Simulation summary

Formula; Space group; Functional; Lattice thermal conductivity along a at 300 K by the Boltzmann equation in HSE06 [W/(m K)]; Lattice thermal conductivity along b at 300 K by the Boltzmann equation in HSE06 [W/(m K)]; Lattice thermal conductivity along c at 300 K by the Boltzmann equation in HSE06 [W/(m K)]; Free path beyond which half of the heat is carried at 300 K by the Boltzmann equation in HSE06 [nm]; Mean lattice thermal conductivity with one isotope of each element at 300 K by the Boltzmann equation in HSE06 [W/(m K)]; Share of the heat-carrying phonons' scattering that is by four-phonon collisions at 300 K by the Boltzmann equation in HSE06 [%]; experiment
hafnium oxide; P42/nmc; DFT-HSE06; 4.32; 4.32; 3.76; 1.6; 4.14; 16.0; HfO2 (phase not stated): thermal conductivity 1.7 W/(m K), thermal conductivity 1.67 W/(m K) (311 K)